DFT results

crystal	case	method	remark	result
isolated C⁰–Au⁰ atom pair	lowest electronic state found, spin-unrestricted	scalar-relativistic r2SCAN	-	difference between the numbers of majority- and minority-spin electrons at 1.1 Å 1; difference between the numbers of majority- and minority-spin electrons at 1.2 Å 1; difference between the numbers of majority- and minority-spin electrons at 1.3 Å 1; difference between the numbers of majority- and minority-spin electrons at 1.4 Å 1; difference between the numbers of majority- and minority-spin electrons at 1.5 Å 1; difference between the numbers of majority- and minority-spin electrons at 1.6 Å 1
isolated Ni⁰–Sn⁰ atom pair	lowest electronic state found, spin-unrestricted	scalar-relativistic LDA	unlike r2SCAN's	difference between the numbers of majority- and minority-spin electrons at 0.35 Å 0.00; difference between the numbers of majority- and minority-spin electrons at 0.45 Å 0.00